DFT results

wurtzite aluminum nitride (P63mc), Ti_{Al}–Si_{Al} pair, charge 0, spin 1, about C1 symmetry, nucleus: Ti with 4 N at 2.06 to 2.18 Å, part of the defect and with the most spin
functional: DD-PBE0 on HSE06 geometries
remark: not checked against measurements
quadrupole coupling eQVzz/h of ⁴⁷Ti: -11.0 MHz

cubic boron nitride, Ti_{B}, charge -1, spin 1, about Td symmetry, nucleus: Ti with 4 N at 1.89 Å, part of the defect and with the most spin
functional: r2SCAN on HSE06 geometries
remark: not checked against measurements
quadrupole coupling eQVzz/h of ⁴⁷Ti: 0.00 MHz

MgO (Fm-3m), B on Mg's site next to Ti on Mg's site, charge +2, spin 1/2, about C1 symmetry, nucleus: Ti with 6 O at 1.97 to 2.15 Å, part of the defect and with the most spin
functional: HSE
remark: not checked against measurements
quadrupole coupling eQVzz/h of ⁴⁷Ti: 39.7 MHz
field-gradient asymmetry η: 0.16

monoclinic hafnium oxide (P21/c), Zr_{Hf}–Ti_{Hf} pair, charge -1, spin 1/2, about C1 symmetry, nucleus: Ti with 7 O at 2.03 to 2.32 Å, part of the defect and with the most spin
functional: DD-PBE0 on HSE06 geometries
remark: not checked against measurements
quadrupole coupling eQVzz/h of ⁴⁷Ti: 63.5 MHz

anatase titanium dioxide (I41/amd), Ni_{Ti}, charge -1, spin 1/2, about D2d symmetry, nucleus: Ti with 6 O at 1.85 to 1.99 Å, 3.75 Å from the atom with the most spin, mean of 4 alike
functional: r2SCAN on HSE06 geometries
remark: not checked against measurements
quadrupole coupling eQVzz/h of ⁴⁷Ti: -13.5 MHz

tetragonal strontium titanate (I4/mcm), Au_{Ti}, charge -2, spin 1/2, about C1 symmetry, nucleus: Ti with 6 O at 1.82 to 2.07 Å, 3.9 Å from the atom with the most spin
functional: DD-PBE0 on HSE06 geometries
remark: not checked against measurements; this charge is never the stable one; some of the distortion may be the host's own
quadrupole coupling eQVzz/h of ⁴⁷Ti: -22.9 MHz

β-gallium oxide, Ti_{Ga}–Si_{Ga} pair, charge +1, spin 1/2, on the Ga site with 4 O at a mean 1.84 Å and the Ga site with 6 O at a mean 2.00 Å, about Cs symmetry, nucleus: Ti with 6 O at 1.96 to 2.14 Å, part of the defect and with the most spin
functional: DD-PBE0 on HSE06 geometries
remark: not checked against measurements
quadrupole coupling eQVzz/h of ⁴⁷Ti: 46.8 MHz